The band of the Si-O stretch of OH bonded to Si (mixed with the motion of the slab's own bonds; bend of OH bonded to Si; the higher in wavenumber of 2 such; 2 modes per cell) at the reacting site before the step O-MoCl4* + SiH4 → O-MoHCl3* + SiH3Cl (earlier: MoCl5 binds at O-H and loses Cl as HCl) on α-cristobalite SiO2(101) with 4.9 single silanols per nm² (1.6 nm² cell) was studied in r2SCAN+rVV10 (remark: such values missed their lab check in r2SCAN+rVV10), where its intensity-weighted band center in the harmonic approximation equals 968 1/cm.